Simulation summary

[r²SCAN+rVV10] monoclinic (P21/c) Hf0.5Zr0.5O2 with Se on 3.12% of the anion sites, fully relaxed, single Hf16Zr16O62Se2 SQS: effective coordination of Se atoms = 4.1, average bond distance of Se to its bonded neighbors = 2.639 Å